Simulation summary

[r2SCAN+U] FeCrO(PO4) (space group Pnma): net magnetic moment μ = 0.12 μ_B/atom
[r2SCAN+rVV10] ordered Cd0.2Zn0.8Te (space group P3m1): mass density = 5.73 g cm⁻³, decomposition energy (negative if stable) = 18 meV per atom, cohesive energy = 2.57 eV per atom
[HSE] YSc3O6 (space group Ia-3): E_form = -3.70 eV per atom
[r2SCAN+rVV10] TaSiTe (space group P4/nmm): shear modulus = 36 GPa, Young modulus = 90 GPa
[r²SCAN] NiPtGe2 (space group Pmn21), (001) surface plane, spin polarization neglected: γ_surf = 1.27 J m-2
[r2SCAN+rVV10] Ta4Se2S5 (space group R3): mass density = 8.39 g cm⁻³, decomposition energy (negative if stable) = -1 meV per atom, cohesive energy = 6.10 eV per atom, DOS at EF = 0.31 per eV per atom
[r²SCAN] K2Mg3Mo6O16 (space group P-3m1): compression modulus = 116 GPa
[r²SCAN] YCu4P2 (space group P42/mnm): net magnetic moment μ = 0.00 μ_B/atom